First-principles data

| compound | symmetry | case | functional | remark | barium Bader net charge at a total defect charge of +3 [e] |
|---|---|---|---|---|---|
| ordered Sc<sub>0.125</sub>Al<sub>0.875</sub>N | Cm | substitutional Ba impurity at the Sc site (Ba<sub>Sc</sub>), alloy with ordered site occupancies | r2SCAN meta-GGA | this charge state isn't settled | 1.43 |